{"compound": "W (wolfram)", "space_group": "Im-3m, no. 229", "system": "ordered alloy with arsenic at a site fraction x = 1/16 on the tungsten sublattice, neutral W15As cell of symmetry Pm-3m, in tension along [100], other stresses relaxed", "method": "r2SCAN", "length of the most stretched W–W bond at 0% tensile strain [Å]": 3.169, "length of the most stretched W–W bond at 1% tensile strain [Å]": 3.203, "length of the most stretched W–W bond at 2.5% tensile strain [Å]": 3.253, "length of the most stretched W–W bond at 5% tensile strain [Å]": 3.338, "length of the most stretched W–W bond at 7.5% tensile strain [Å]": 3.424, "length of the most stretched W–W bond at 10% tensile strain [Å]": 3.512}
{"compound": "the reaction Al(N(CH3)2)3* → Al(N(CH3)2)2* + N(CH3)2* on Al-terminated RuAl(100) precovered with 16.1 O per nm²", "system": "1.61 nm² cell", "method": "r2SCAN+rVV10//rev-vdW-DF2", "remark": "the same calculation in rev-vdW-DF2 missed its lab check on clean surfaces' barriers; the surface itself rearranges; counts from the reactant's rearranged layer; the top may be too high, as its layer is in a higher form than the reactant's; may include a further rebuilding of the surface; only an estimate, as no saddle converged", "change in transition-state energy from the clean surface, with both energies relative to the gas [eV]": 0.29}
{"compound": "gaseous SbCl2(OiPr)", "system": "name: dichloro(isopropoxo)antimony", "method": "r2SCAN-D4//ωB97X-D3(BJ)", "remark": "not checked against measurements; the ion is at best metastable", "adiabatic ionization energy [eV]": 9.24}
{"compound": "tetragonal rutile tin(IV) oxide", "system": "mercury-on-tin substitution, net spin 1 μB at charge -1 and 0 μB at charge -2", "method": "r2SCAN + one-dimensional multiphonon theory with HSE06 coupling", "remark": "from an extrapolated curve; other routes probably dominate; such values missed their lab check badly, and real capture can be far faster", "direct MPE hole capture cross section at 300 K (initial charge -2) [cm²]": 3.1e-19}
{"compound": "amorphous In-Zn-O with In:Zn = 5:1", "system": "O atom (neighbours In at 2.10 Å (which has 5 O), In at 2.22 Å (6 O), In at 2.28 Å (6 O), In at 2.31 Å (5 O); 2.45 Å from the defect) at an O vacancy holding one H (charge +1; as H on metal; the missing O was bonded to 3 In and 1 Zn; nearest metals In at 1.8 Å, In at 2.0 Å, Zn at 2.2 Å, In at 2.4 Å and In at 3.4 Å)", "method": "HSE06 on r2SCAN geometries", "remark": "such values missed their lab check; a learned potential made the glass; includes a lasting rearrangement of the glass; the sign means little, as η is near 1", "NQCC C_Q for ¹⁷O [MHz]": 1.42, "EFG asymmetry parameter η": 0.81}
{"compound": "elementary step Si2Cl6* → SiCl2SiCl3* + Cl* on the Co/Si-terminated CoSi(100) surface precovered by 1.3 iPr-amd nm⁻²", "system": "1.56 nm² cell, iPr-amd: N,N'-diisopropylacetamidinate", "method": "RPBE//rev-vdW-DF2", "transition-state level on the energy profile, with the gas-phase reactant as zero [eV]": 1.45}
{"compound": "Ti(N(CH3)2)2Cl2 adsorbed on Si-terminated C49-TiSi2(021) (axes a < c < b)", "method": "optB88-vdW//rev-vdW-DF2", "remark": "the same calculation in rev-vdW-DF2 missed its lab check on binding energies; some starts fell apart, so it may be short-lived", "harmonic-oscillator adsorption free energy at 10 Pa, 200 °C [eV]": 0.04, "harmonic-oscillator adsorption free energy at 10 Pa, 300 °C [eV]": 0.38, "harmonic-oscillator adsorption free energy at 10 Pa, 400 °C [eV]": 0.72}
{"compound": "gaseous c-C4F6", "system": "name: hexafluorocyclobutene", "method": "binary-encounter-Bethe (BEB) theory on G0W0 levels//ωB97X-D3(BJ)", "remark": "not checked against measurements", "total electron ionization cross section at 100 eV [Å²]": 12.8, "total electron ionization cross section at 200 eV [Å²]": 11.7, "total electron ionization cross section at 500 eV [Å²]": 7.76, "total electron ionization cross section at 1000 eV [Å²]": 4.95}